rev-vdW-DF2 run on H₂O* + I* → HI* + OH* on ScSi(010) (axes c < a < b) with mixed Sc/Si termination finished: O-H distance in the transition state (breaking bond) = 2.74 Å, H-I distance in the transition state (forming bond) = 1.68 Å, magnitude of the transition state's imaginary frequency (rigid slab) = 43 cm-1, net Bader charge on the adsorbate in the transition state = -0.88 e, zero-point correction to the forward barrier = -0.13 eV